Simulation summary

Within HSE06 ΔSCF on r²SCAN geometries, amorphous In-Zn oxide (In:Zn = 1:2) (defect-free, quenched sample 4) (remark: such values missed their lab check; a learned potential made the glass) is found to have a Δ(ΔBE) vs. crystalline In2O3 (mean O 1s BE minus mean In 3d BE) of -0.14 eV and a Δ(ΔBE) vs. crystalline ZnO (mean O 1s BE minus mean Zn 2p BE) of -0.41 eV.
Within r²SCAN ΔSCF, amorphous InGaZnO_x (In/Ga/Zn molar ratio 2/3/1) (no defects, quench #7) (remark: such values missed their lab check; a learned potential made the glass) is found to have a Δ(ΔBE) vs. crystalline In2O3 (mean O 1s BE minus mean In 3d BE) of 0.10 eV, a shift in the mean binding-energy separation (O 1s minus Ga 2p) with respect to crystalline β-Ga2O3 of -0.28 eV and a Δ(ΔBE) vs. crystalline ZnO (mean O 1s BE minus mean Zn 2p BE) of -0.28 eV.